First-principles data

Within hybrid DFT (HSE06), rhombohedral TlLa3O6 (No. 148) is found to have a calculated energy band gap of 3.67 eV.
orthorhombic Mn5Rh4Au4Si (No. 65) was studied in DFT (r2SCAN) (remark: the magnetic order is undecided), where its maximum magnetic moment on an individual atom equals 4.06 μB, its saturation magnetisation μ_0M_s equals 0.00 T, its magnitude of the spin polarisation P at the Fermi energy equals 0.00 % and its energy of the lowest non-ferromagnetic order relative to the ferromagnetic state equals -62 meV per magnetic atom.